1. monolayer ZrSe2 on Zn(0001): r2SCAN+rVV10 with HSE06 band edges (remark: this method failed a lab check: a barrier's change between two contacts, against spectra) electron barrier 0.237 eV, hole barrier 0.806 eV
2. Pnma Ca2Ge(011) on Fm-3m Xe(110): r2SCAN+rVV10 work of separation 0.130 J/m², shortest distance across 3.48 Å, interface dipole 0.522 eV